DFT results

Formula; Theory; Remark; Result
reaction Al(C2H5)* + H* → Al* + C2H6* on Al-terminated γ-TiAl(110); rev-vdW-DF2; -; "r(Al···C) of the scissile bond in the transition structure 2.21 Å; forming C-H bond distance at the TS 1.50 Å; TS imaginary mode frequency with a frozen slab (absolute value) 1340 cm⁻¹; net adsorbate charge at the transition state from Bader analysis -0.52 e; ΔZPE‡ (forward) -0.05 eV"
the reaction Al(C2H5)3I* → Al(C2H5)2I* + C2H5* on Al-terminated θ-CuAl2(001); rev-vdW-DF2; the saddle is mainly another motion than the bond's breaking; "r(Al···C) of the scissile bond in the transition structure 3.27 Å; TS imaginary mode frequency with a frozen slab (absolute value) 44 cm⁻¹; net adsorbate charge at the transition state from Bader analysis -0.87 e; ΔZPE‡ (forward) 0.00 eV"